Computed values

| compound | space group | system | functional | average DOS within approximately ±0.4 eV of the Fermi level [states/eV per atom] |
|---|---|---|---|---|
| rhombohedral PdPt₂Sr₄ | R3̄m | - | SOGGA11 | 0.373 |
| hexagonal GaPdLa | P6̄2m | In_Pd (next to 3 Ga and 6 La), 11.1% In-doped | HSE | 0.503 |